At the PBEsol ΔSCF on r2SCAN+rVV10 geometries level, an O atom (bonded to C and Hf, and to Ru of the surface; one of 2 alike) of intact adsorbed Hf(OtBu)4 on Ru(0001), with a quarter layer of O in hcp hollows (2×2) (coverage 0.57 per nm²) (remark: its lab check passed, but had no case like this; a bond of the surface opens) shows a binding energy of the O 1s photoemission line (zero at the Fermi level, calibrated using one measured line) of 530.45 eV.

According to DFT-PBEsol, the band of the Mo-O stretch of O bonded to Mo and Zr (the higher in wavenumber of 2 such; one mode per cell) at the reacting site after the step MoO2Cl2 → MoO2Cl* + Cl* on adsorbate-free (-111) face of monoclinic-phase ZrO2 (1.3 nm² cell) (remark: the product may have lower forms) has a mean internuclear distance r of the bonds taking part in the stretch of 1.727 Å.

According to DD-RSH-CAM, a Na dopant on a Zn site in ordered Mg0.25Zn0.75Se [P-43m, cubic] (an ordered alloy) (remark: a lower state may be missing; a charge may not be stable; this method missed its lab check on levels) has a free-to-bound emission linewidth at 300 K (electron capture in charge state 0) of 0.37 eV.

At the r2SCAN+rVV10 level, the etch step (*O)3Si(OH) + HF(g) + H2O(g) → (*O)2SiF(OH) + *OH + H2O(g) (HF breaking the Si-O back bond, with H2O as the proton's relay) on a-SiO2 with 2.1 OSiMe3/nm² and 2.1 OH/nm² (at the Si that starts bonded to O at 1.60, O at 1.61, O at 1.62 and O at 1.65 Å, whose 1.61 Å bond breaks, 1.45 nm² cell) (remark: not checked against measurements; a better way to the gas may need less; one patch of a glass that a learned potential made; one site of one small amorphous model; the product is barely a minimum) shows an E_des of the gaseous product of 0.45 eV.

At the DFT-r2SCAN level, ZrO2 (polar orthorhombic Pca2₁) doped with Be on 3.12% of the cation sublattice and charge-balanced by vacancies on 1.56% of O sites ((111) film at +2% biaxial strain, one quasi-random Zr31BeO63 cell, uniform polarization reversal with oxygen crossing the cation planes, through Pbcm) (remark: not checked against measurements) shows a ferroelectric switching energy barrier of 183.1 meV per formula unit, an E_reversed − E_initial (dopants fixed in place) of 21.4 meV per formula unit and a Ps = ΔP/2 along the c axis of 78.3 μC cm⁻².

At the r2SCAN on r2SCAN+rVV10 geometries level, an O atom (in C6H15O3Ti; bonded to C and Ti) of the adsorbed product of the step O-Ti(OiPr)3* + H2O → O-Ti(OH)(OiPr)2* + iPrOH (earlier: Ti(OiPr)4 binds at O-H and loses OiPr as iPrOH) on hydroxylated monoclinic HfO2 (-111) facet with 2.3 terminal OH and 2.3 μ-OH groups per nm² (coverage 0.76 per nm²) (remark: the product may have lower forms) shows a ground-state QTAIM charge of O of -1.16 e, a Bader charge on O in the core-hole state, including the charge of the hole of -0.70 e and a change in adsorbate Bader electron population from the ground state to the core-hole state (overestimates electron transfer) of 0.28.

At the LAK on r2SCAN geometries level, an O atom (bonded to 1 In and 2 Ga; 3.57 Å from the defect) at interstitial H (charge -1; as a hydroxyl; nearest metals In at 2.5 Å, In at 2.5 Å, In at 2.5 Å, Ga at 2.9 Å and Ga at 3.1 Å) in In-Ga-O in the amorphous phase (In:Ga at. ratio 1:2) (remark: such values missed their lab check; a learned potential made the glass; metals trap two of the electrons, and in HSE06 such forms are almost never as stable as charge +1; includes a lasting rearrangement of the glass) shows a ¹⁷O quadrupolar coupling constant C_Q of 3.05 MHz.

At the LAK on r2SCAN geometries level, an O atom (bonded to 2 In, 1 Ga and 1 Zn; 2.88 Å from the defect) at interstitial H (charge -1; as H on metal; nearest metals Ga at 1.6 Å, In at 2.1 Å, In at 2.9 Å, Zn at 3.4 Å and Ga at 3.7 Å) in non-crystalline In–Ga–Zn oxide with [In]:[Ga]:[Zn] = 2:1:3 (remark: such values missed their lab check; a learned potential made the glass; usually not the lowest form at this charge; includes a lasting rearrangement of the glass) shows a ¹⁷O quadrupolar coupling constant C_Q of -2.34 MHz.

According to rev-vdW-DF2, a single Ag_Si defect in the first atomic layer of Ti5Si3(0001) (Si/Ti termination) (Ag relaxes off the site) has a h_Ag above the clean-surface top atomic plane of 0.78 Å, an Ag off-centering distance of 0.82 Å, a distance from the silver atom to its nearest titanium neighbor of 2.78 Å, a net Bader charge of Ag of -0.72 e and a largest host-lattice atomic displacement u_max of 0.45 Å.

According to DFT (LDA), a perovskite SrZrO3 supercell of 8 formula units with 1 O replaced by N and another 1 by F (lowest arrangement found, stress-free, space group P1, pseudocubic axes a ≤ b ≤ c) (remark: not checked against measurements; the cell is polar, so this may be a frozen ferroelectric's response; includes local shifts around the defects) has a P_ion (formal charges) of 1.7 μC cm⁻².

At the r2SCAN on HSE06 geometries level, a vanadium dopant on a Si site in beta-carborundum (3C polytype, charge -1, spin 1, about Td symmetry, nucleus: Si with 4 C at 1.89 Å, 5.34 Å from the atom with the most spin, mean of 12 alike) (remark: the isotropic part lacks core polarization) shows a Fermi-contact hyperfine coupling a for silicon-29 of -0.75 MHz and a ²⁹Si dipolar hyperfine coupling T (A∥ = a_iso + 2T) of -0.08 MHz.

According to LAK ΔSCF on r2SCAN geometries, a metal with a share of the trapped electrons at interstitial H (charge -1; with two electrons trapped on metals) in amorphous In-Ga-Zn oxide (In:Ga:Zn = 5:1:3) (remark: not checked against measurements; a learned potential made the glass; without the cell's charged background, about 0.2 eV higher per unit of positive charge; most sites may ionize in a larger cell; most sites include a lasting rearrangement of the glass; most sites are probably less stable than at charge +1) has a Zn 2p BE shift vs. the defect-free film's Zn mean (average of 7 Zn sites) of -0.09 eV, a lowest shift in Zn 2p core-electron binding energy (ΔCEBE) among 7 zinc sites, measured from the zinc mean in the defect-free film of -0.18 eV and a Zn 2p core-level binding energy shift relative to the Zn average in the defect-free film (maximum over 7 sites where the atom is Zn) of 0.08 eV.